DFT results

| compound | space group | functional | result |
|---|---|---|---|
| barium hafnium sulfide (BaHfS₃) | R3̄c | r2SCAN meta-GGA | electron effective mass m_n* (density of states) 1.1 m₀; effective DOS N_c (T = 300 K) 2.9e+19 cm⁻³; ΔE to next CB 0.00 eV; effective mass of holes 1.3 m₀; m*_DOS,h 3.3 m₀; VB effective density of states at 300 K 1.5e+20 cm⁻³ |
| K₅NbO₄Cl₂ | Amm2 | r2SCAN meta-GGA | Cl 3p orbital occupancy per atom 5.8; centroid of the occupied Cl 3p PDOS (E_VBM = 0) -1.07 eV |
| Ta6Co16Ge7 | Fm-3m | r2SCAN meta-GGA | Ta 5d orbital occupancy per atom 4.0; occupied Ta 5d band centre relative to E_F -2.73 eV; Co 3d orbital occupancy per atom 7.9; occupied Co 3d band centre relative to E_F -2.35 eV; Ge 4s orbital occupancy per atom 1.3; occupied Ge 4s band centre relative to E_F -10.47 eV |
| NiZrF6 | R-3 | HSE06 hybrid DFT | largest sphere-integrated Ni moment magnitude 1.78 Bohr magnetons |
| ScZn₂Ga₃ | Cmmm | r2SCAN meta-GGA | elastic stiffness C44 56.7 GPa; elastic stiffness C55 53.4 GPa; elastic stiffness C66 54.4 GPa |
| Yb₃Ge₈ | P1̄ | r2SCAN meta-GGA | ratio of absorption cross-section to particle volume for a small sphere suspended in water at wavelengths of 400 to 700 nm 9.7 μm²/μm³; ratio of absorption cross-section to particle volume for a small sphere suspended in water at wavelengths of 700 to 1350 nm 4.7 μm²/μm³ |
| C₆H₁₀O₃N₂·H₂O | P1 | HSE06 hybrid DFT | calculated energy gap 5.95 eV |
| Fe₁₀O₁₁ | P1̄ | HSE06 hybrid DFT | largest sphere-integrated Fe moment magnitude 3.97 Bohr magnetons; largest sphere-integrated O moment magnitude 0.15 Bohr magnetons |
| InSb₂Se | Cm | r2SCAN+rVV10 | elastic stiffness C44 15.2 GPa; elastic stiffness C55 22.6 GPa; elastic stiffness C66 24.3 GPa; elastic stiffness C15 11.2 GPa; elastic stiffness C25 -0.1 GPa; elastic stiffness C35 23.1 GPa |
| La₂Ni₆B | R3̄m | r2SCAN meta-GGA | nearest-neighbour Ni–B distance 2.11 Å; nearest-neighbour La–Ni distance 2.75 Å |
| K3YBi2Te6 | C2/m | r2SCAN shifted to the HSE06 gap + spin-orbit coupling | calculated offset of the absorption onset above the band gap 0.18 eV; photon energy at which the direct absorption coefficient reaches 10 μm⁻¹ 1.72 eV; α_dir(589 nm) 30 per μm; photovoltaic efficiency limit of a 0.5 μm film from direct optical transitions 25.1 % |
| C7H12N12O4S | P-1 | r2SCAN+rVV10 shifted to the HSE06 gap | photon energy at which the direct absorption coefficient reaches 1 μm⁻¹ 3.64 eV; calculated offset of the absorption onset above the band gap 0.08 eV; photon energy at which the direct absorption coefficient reaches 10 μm⁻¹ 3.71 eV; α_dir(589 nm) 0.00 per μm; photovoltaic efficiency limit of a 0.5 μm film from direct optical transitions 0.8 % |
| VRhSi | Pnma | r2SCAN meta-GGA | G-modulus 93.4 GPa; Young's modulus (Y) 241 GPa; Poisson's ratio (μ) 0.29; ρ 7.32 g/cm³; bulk modulus of elasticity 187 GPa; A^U 0.50 |
| SbSiTe₃ | R3̄ | r2SCAN+rVV10 | elastic stiffness C11 66.3 GPa; elastic stiffness C12 21.4 GPa; elastic stiffness C13 11.9 GPa; elastic stiffness C33 26.4 GPa; elastic stiffness C44 10.2 GPa; elastic stiffness C14 -0.1 GPa |
| Co₃Sn₂Se₂ | R3̄m | r2SCAN meta-GGA | ρλ product along the least favorable axis 56.4 ×10⁻¹⁶ Ω m²; spin polarisation of the current 100 % |
| TiNiPdPt | I4̄m2 | r2SCAN meta-GGA | density of states at the Fermi level 0.56 per eV per atom |